DFT results

TiSn3SSe7 (P3m1) by PET-OMat-S+D3(BJ) (machine-learned potential) → atomic volume 24.1 Å³ per atom
MgHg3S2Se2 (R-3m) by HSE06 → electronic DOS in a window of about ±0.2 eV centered on the Fermi energy 0.247 states/eV per atom